DFT results

TeAsI (C2/m), neutral Li interstitial, 36-atom cell, from the pure elements / PBEsol+D3 (remark: doubtful: it includes the strain energy of another functional's geometry) / formation energy -1.32 eV